{"formula": "ScTeI", "case": "sheet", "xc": "HISS", "ionization energy [eV]": 6.00}
{"formula": "rhombohedral CaS₂O₆", "sg": "R3", "case": "sheet, 1-layer", "xc": "rVV10", "ionization energy [eV]": 8.33}
{"formula": "Ta2W2O11", "sg": "R-3m", "case": "sheet, 1 layer", "xc": "HISS", "ionization energy [eV]": 10.79}
{"formula": "orthorhombic Ca₂CdSb₂", "sg": "Pnma", "case": "(010) facet, slab thickness = 9.2 Å", "xc": "HSE", "ionization energy [eV]": 4.33}